{"formula": "Ta", "sg": "Im-3m", "case": "under a constant hydrostatic pressure of 4 GPa, in shear on (112) along [-1-11], other stresses relaxed, stress and strain counted from the hydrostatic state", "xc": "DFT (r2SCAN)", "remark": "past the first instability in r2SCAN", "distance between the Ta-Ta neighbours that the load stretches most (at 17.5% shear strain) [Å]": 3.579, "distance between the Ta-Ta neighbours that the load stretches most (at 19.3% shear strain) [Å]": 3.610, "distance between the Ta-Ta neighbours that the load stretches most (at 21% shear strain) [Å]": 3.642, "distance between the Ta-Ta neighbours that the load stretches most (at 22.8% shear strain) [Å]": 3.674, "distance between the Ta-Ta neighbours that the load stretches most (at 24.5% shear strain) [Å]": 3.708}